A Ga atom (bonded to 4 O at 1.82 to 1.92 Å) in low-density a-InGaZnO4 (ρ = 5.24 g/cm³) (pristine structure from quench run 7) was studied in DFT (r2SCAN) (remark: such values missed their lab check; a learned potential made the glass), where its quadrupole coupling C_Q of ⁷¹Ga equals 14.7 MHz and its field-gradient asymmetry η equals 0.72.